Simulation summary

Within HISS, interstitial In near the interface of amorphous SiO₂ on amorphous InGaZnO₄ (model 2) (3.7 Å inside a-SiO₂ from interface 2, O coordination number 4 (q = +3) and 1 (q = +1)) (remark: one site in one model; includes a wider rearrangement of the stack; not converged with the cell's size; an unsure charge correction; the same calculation in HSE06 missed its lab check) is found to have a +3/+1 CTL referenced to the VBM of amorphous InGaZnO₄ of 3.19 eV.